Simulation summary

Within DD-PBE0 on r2SCAN geometries, an extra Ag atom in phosphosilicate glass with one P to eight Si (charge +1, mean over cells) (remark: not checked against measurements; the glass is a bond-switching model) is found to have a barrier to migrate 10 Å from its lowest site of 1.10 eV. bulk GaSb (F-43m) in which Si substitutes for 6.25% of the Ga (N_Si = 1.1×10²¹ cm⁻³) (neutral dopants in a periodic supercell, lattice constants fixed at the undoped r2SCAN+rVV10 values, without SOC) was studied in DFT-r2SCAN (remark: not checked against measurements; the sampled k-points may miss some valleys), where its Fermi level above the conduction band edge equals 0.680 eV. Within r2SCAN+rVV10 with HSE06 band edges + a hydrogenic model with r2SCAN's band mass, a Te dopant on an As site (Te_As) in cubic Al4Sb3As (#215) (alloy with an ordered atomic arrangement) (remark: spin-orbit coupling matters here, and is left out; this method missed its lab check) is found to have a transition level above valence band (+1/0) of 1.40 eV and a transition level below conduction band (+1/0) of 0.02 eV. The reaction O-Ni(acac)* + H2O → O-Ni(OH)* + Hacac (co-reactant's ligand exchange; following O-H* + Ni(acac)2 → O-Ni(acac)* + Hacac; the grafted Ni is bonded to one O and one OH of the surface) on SiO2(101) surface (α-cristobalite) bearing 4.9 OH/nm² as single silanols (A = 1.63 nm² per surface cell) was studied in rev-vdW-DF2//r2SCAN+rVV10 (remark: r2SCAN+rVV10 missed its lab check on barriers; the saddle may be that of another motion), where its activation barrier (from the adsorbed state) equals 1.64 eV, its transition-state energy (relative to the separated reactants) equals 0.99 eV and its overall barrier (largest rise from any state to a later one, desorption included) equals 2.05 eV. COOH adsorbed on Mo(321) precovered with 1.2 PhEt per nm² (1.67 nm² cell, PhEt: ethylbenzene) was studied in rev-vdW-DF2, where its shortest bond from adsorbate O to surface Mo equals 2.19 Å, its shortest bond from adsorbate C to surface Mo equals 2.12 Å, its longest O-C bond length within the adsorbate equals 1.35 Å and its O-H bond length within the adsorbate equals 0.98 Å. the gas-phase dissociative ionization e⁻ + Al(OH)(Me-amd)2 → Al(Me-amd)2 + OH⁺ + 2 e⁻ (Me-amd: N,N'-dimethylacetamidinato) was studied in PBE0-D3(BJ)//ωB97X-D3(BJ) (remark: not checked against measurements), where its thermochemical threshold energy at 0 K equals 18.37 eV. Within harmonic transition-state theory on rev-vdW-DF2, CH3CH2OH* → CH3CHOH* + H* on Rh(111) at a MeCp precoverage of 1.9 nm⁻² (in-plane cell area 1.57 nm²) (remark: this method missed its lab check on clean surfaces' barriers; any barrier to entering the layer is left out) is found to have a log10 of the reaction probability per collision from the gas (300 °C, if the layer doesn't block it) of -2.6. Within DFT-r2SCAN, F diffusion along the Σ11 (113)[1-10] symmetric tilt grain boundary in bcc W (remark: this method missed its lab check) is found to have a migration barrier of the interstitial F (along [1-10]) of 0.67 eV and a migration barrier of the interstitial F (along [33-2]) of 3.55 eV. Ti(C6H6)2 adsorbed on the I-precovered Si-terminated C54-TiSi2(111) surface (5.5 I/nm²) (in-plane cell area 1.82 nm²) was studied in r2SCAN+rVV10//rev-vdW-DF2 (remark: the same calculation in rev-vdW-DF2 missed its lab check on clean surfaces), where its adsorption energy (negative if bound) equals -1.50 eV. Within PBEsol on HSE06 geometries, Al on Hf's site next to Si on Hf's site in monoclinic HfO2 (P21/c) (charge 0, spin 1/2, about C1 symmetry, nucleus: O with 4 Hf at 2.14 to 2.32 Å, 2.49 Å from the atom with the most spin) (remark: a lower, rearranged state exists) is found to have an isotropic ¹⁷O hyperfine coupling a of -12.2 MHz, an axial ¹⁷O hyperfine coupling b (A∥ = a + 2b) of -8.87 MHz, a quadrupole coupling eQVzz/h of ¹⁷O of -0.86 MHz and a net spin on the atom (in its Voronoi cell) of 0.054 electrons. An O atom (bonded to 3 Ga; 2.48 Å from the defect) at an O vacancy holding one H (charge +1; as H on metal; the missing O was bonded to 3 Ga; nearest metals Ga at 1.9 Å, Ga at 2.1 Å, Ga at 2.1 Å, Ga at 3.0 Å and Ga at 3.2 Å) in amorphous-phase Ga2O3 was studied in DFT-r2SCAN (remark: such values missed their lab check; a learned potential made the glass), where its quadrupole coupling C_Q of ¹⁷O equals 4.45 MHz and its field-gradient asymmetry η equals 0.59. Within DD-RSH-CAM, a H dopant on a Sb site (H_Sb) in tetragonal GaAlSb2 (#115) (alloy with an ordered atomic arrangement) (remark: a charge may not be stable; spin-orbit coupling matters here, and is left out) is found to have a transition level above valence band (+2/0) of 0.23 eV and a transition level below conduction band (+2/0) of 0.93 eV. the previously adsorbate-free (111) face of Cu2O loaded with 9.7 HBr per square nanometer (surface area of 1.24 nm² per cell) was studied in r2SCAN+rVV10 (remark: a rebuilt layer, which a real surface needn't reach), where its mean Bader charge (added Br bonded to 2 Cu, with at least one of those over 0.6 Å above it) equals -0.53 e and its mean Br-Cu bond length (added Br bonded to 2 Cu, with at least one of those over 0.6 Å above it) equals 2.395 Å. W on Hf's site next to interstitial O in HfZrO4 (Pc) (polar orthorhombic phase, Hf and Zr in alternate (001) planes, charge -1, spin 1/2, about C1 symmetry, nucleus: Zr with 7 O at 2.05 to 2.28 Å, 3.48 Å from the atom with the most spin) was studied in DFT-HSE06 (remark: hardly checked against measurements for such a metal; the isotropic part is numerically unsure by about 3 MHz; the isotropic part lacks core polarization), where its principal ⁹¹Zr hyperfine value (smallest in size) equals -11.3 MHz, its principal ⁹¹Zr hyperfine value (middle in size) equals -12.2 MHz and its principal ⁹¹Zr hyperfine value (largest in size) equals -14.5 MHz. ZnO (wurtzite), Al content 4.17% of cation sites, compensating cation vacancies 2.08% of cation sites (no applied stress, one SQS realization with cell contents Zn45Al2O48) was studied in r2SCAN+rVV10, where its lattice constant a equals 3.218 Å and its lattice constant c equals 5.180 Å. Within DFT-HSE06, the H-F pair (H_i–F_i) in hexagonal GaN (M_tot = 0 μ_B at q = +2, M_tot = 1 μ_B at q = +1) (remark: the same atoms are lower as another defect; it has rearranged away from the named sites) is found to have a transition level above valence band (+2/+1) of 1.50 eV and a transition level below conduction band (+2/+1) of 1.72 eV. Within HSE06 on r2SCAN geometries, BP (F-43m) with Sn on 6.25% of the B sites (2.7×10²¹ cm⁻³) (periodic array of neutral dopants, at the undoped r2SCAN lattice, no spin-orbit coupling) (remark: this method missed its lab check; the Fermi level is uncertain) is found to have a Fermi level above the valence band edge of 2.097 eV. near-interface V_O, amorphous HfO2 on 1L WSe2 (interface 1, 6.3 Å into a-HfO2, site CN = 3 (Hf), εF at VBM of ML-WSe2, μ set by the O2 molecule) was studied in HSE06+D3(BJ) (remark: one site in one model; not checked against measurements), where its formation energy (charge +1) equals 4.53 eV and its formation energy (charge 0) equals 6.62 eV. a lone Pt adatom at a square-microfaceted A step on Zn(0001) was studied in r2SCAN+rVV10 (remark: this method missed its lab check on metal adatoms; the adatom is metastable, as it's lower once it enters or rearranges the surface), where its adsorption energy at the step's foot, from the free atom (negative if bound) equals -6.156 eV. Within RPBE//r2SCAN+rVV10, the reaction AlMe2(OiPr) → AlMe(OiPr)* + Me* (dissociative adsorption) on bare (-111) surface of monoclinic ZrO2 (in-plane supercell area of 1.33 nm²) (remark: not checked against measurements) is found to have an adsorption energy before reaction (negative if bound) of -1.34 eV, a reaction energy (from the separated reactants to the product) of -0.79 eV and a reaction energy (from the separated reactants to the product, at the best site found) of -0.75 eV. Within HSE06 ΔSCF on r2SCAN geometries, the Zr-Y pair (Zr_Al–Y_Al) in wurtzite AlN (charge +1, atom: N with 2 Al at 1.87 to 1.88 Å, 1 Zr at 2.03 Å and 1 Y at 2.19 Å, 2.0 Å from the defect) (remark: such values missed their lab check) is found to have a core-level N 1s binding-energy shift (relative to the perfect crystal) of 0.27 eV. Within DFT-r2SCAN, lateral Ir diffusion within the coincidence-lattice interface of Rh(111) on Ti-terminated TiN(111) (commensurate 16:13 interface supercell, rotated 13.9°, TiN strained -0.4%/-0.4%) (remark: this method missed its lab check; an idealized interface) is found to have an energy of the substitutional Ir above the most stable state of Ir there of 0.00 eV. Within HSE06+D3(BJ)//r2SCAN+rVV10, a single W adatom on bare hexagonal La2O3(0001) (no reaction with the surface) (remark: the same calculation in r2SCAN+rVV10 missed its lab check) is found to have a binding energy against the free atom (positive if bound) of 2.21 eV. F-43m SiGe containing 7.3×10²⁰ cm⁻³ of Se_Ge defects (3.12% of Ge sites) (ordered alloy phase, periodic dopants in the neutral charge state, undoped r2SCAN lattice vectors, spin-orbit effects omitted) was studied in HSE06 on r2SCAN geometries (remark: not checked against measurements), where its theoretical band gap of the undoped host equals 1.091 eV. acid hydrolysis of the Si–H bond in Si(OH)3-H by aqueous H3O⁺ (extra explicit waters: 3, etchant: 1 M, mechanism: associative) was studied in LC-ωPBE-D3(BJ)/SMD//B3LYP-D4 (remark: this method missed its lab check; the change with temperature is unreliable; probably too high, as the hydronium must stay beside the bond), where its log10 of the Eyring rate per bond in s⁻¹ (80 °C, 1 mol/L of etchant) equals -6.8 and its log10 of the Eyring rate per bond in s⁻¹ (160 °C, 1 mol/L of etchant) equals -4.9. Within r2SCAN+rVV10 on r2SCAN geometries, (001) cleavage through a layer of substitutional Ir on Mo sites in tetragonal MoSi2 (#139) (C11b-type structure, Ir coverage 2.44 nm⁻² (1 per 4 in-plane primitive cells), neutral supercell, cut across a 1.33 Å interplanar gap, both faces Si-terminated) (remark: not checked against measurements) is found to have a change in the rigid work of separation per Ir atom (from the pure crystal's) of -1.30 eV, a peak traction (in rigid separation, estimated at r2SCAN's peak opening) of 34.2 GPa and a relative change in the peak traction (from the pure crystal's, estimated at r2SCAN's peak opening) of -5.9 %. a ferroelectric Pca2_1 Hf0.5Zr0.5O2(001) film sandwiched between Mo(110) electrodes under short-circuit conditions (8 cation planes thick, ordered alloy, bcc Mo strained to fit the film, abrupt single-domain model, polarization counted from cubic fluorite, with Hf in place of all the outermost cations at its top interface, polarized toward the top interface, at the interface that the polarization points away from) was studied in r2SCAN+rVV10 (remark: not checked against measurements), where its areal density of contacts from the film's Hf to the electrode's Mo equals 12.6 per nm², its shortest length of contacts from the film's Hf to the electrode's Mo equals 2.94 Å and its mean length of contacts from the film's Hf to the electrode's Mo equals 3.41 Å. Within RPBE//rev-vdW-DF2, the reaction Ru(hfac)2(CO)2* → Ru(hfac)(CO)2* + hfac* on Ru(0001) precovered with 23.9 B per nm² (1.59 nm² cell, hfac: hexafluoroacetylacetonate) (remark: the surface itself rearranges; the search may have missed a lower arrangement of the layer; only an estimate, as no saddle converged) is found to have an energy of the transition state relative to the gas-phase reactant of 1.78 eV. A surface Cu atom (bonded to 9 Cu, and to Cu of the adsorbate; level with the adsorbate-free surface's top heavy atom; one of 3 alike) beside the adsorbed product of the step Cu(acac)2 → Cu(acac)* + acac* on bare Cu(111) (coverage 1.14 per nm²) was studied in RPBE ΔSCF on r2SCAN+rVV10 geometries (remark: its lab check passed, but had no case like this; the product may have lower forms), where its core-level Cu 2p3/2 binding energy (from the Fermi level, calibrated to one measured line) equals 932.63 eV and its core-level Cu 2p3/2 binding-energy shift (relative to the substrate's own line) equals -0.18 eV. The reaction Ti-O + HCl → Ti-Cl + H-O of one molecule with one Ti-O bond in amorphous SrTiO3 (at one 1.78 Å bond picked for a low product, with the attacked Ti bonded to 4 O, and the leaving O to 1 Ti and 3 Sr at angles of 91°, 107° and 148° to the bond) was studied in PBE0-D3(BJ) on r2SCAN+rVV10 geometries (remark: a learned potential made the glass), where its theoretical gap of the cell at Γ (before the molecule comes) equals 5.25 eV. the short-circuited TiN(111)/wz-Al0.67Sc0.33N(0001)/TiN(111) heterostructure with each electrode terminated by its Ti plane (8 cation layers, zigzag-chain ordered alloy, rock-salt TiN lattice-matched to the film, abrupt monodomain, interfacial electrode metal plane at the top interface substituted by Mo, polarization directed toward the top interface) was studied in PBEsol on r2SCAN+rVV10 geometries (remark: not checked against measurements; the electrode is strained by up to 5.6%), where its out-of-plane electric field in the film (negative if it opposes the polarization) equals 5.1 MV/cm. Within HISS, V_C near the interface of SiO2 on the 4H polytype of SiC, (11-20) face (2.3 Å past interface 1 into 4H-SiC, position bonded to 4 silicon atoms) (remark: one site in one model; shallow levels aren't counted; the carrier is trapped on other atoms nearby; involves a charge that breaks a bond of the interface's own) is found to have a stable charge with the Fermi level at the VBM of 4H-SiC of 2 e and a stable charge with the Fermi level at the CBM of 4H-SiC of -2 e.